Calculated properties

crystal	symmetry	theory	calculated band gap [eV]
PbGe$_3$Si$_2$N$_8$	R$\bar{3}$m, #166	DD-r2SCANH	2.18
Mg$_2$Cd$_3$S$_4$Te	R3m, #160	r2SCAN0	2.34